We ran r2SCAN+rVV10 on one NO molecule in densified amorphous SiO2 (at one cell's bottleneck, in a ring of 7 Si and 7 O atoms, centred 1.9 Å from the nearest atom of the undisturbed glass, closest contact N to O 2.23 Å, at the transition state) (remark: the glass is a bond-switching model; the search can miss sites where the gas takes an electron or reacts; a lower path may be missing) and found that its highest harmonic frequency of the guest (host atoms fixed) is 1940 cm^-1, its harmonic wavenumber ν̃ of the 2nd highest guest mode in a rigid glass matrix is 370 cm^-1, its 3rd highest guest harmonic frequency in the frozen-host approximation is 310 cm^-1, its 4th largest harmonic wavenumber of the guest species with the host immobilized is 280 cm^-1 and its 5th largest harmonic wavenumber of the guest species with the host immobilized is 200 cm^-1.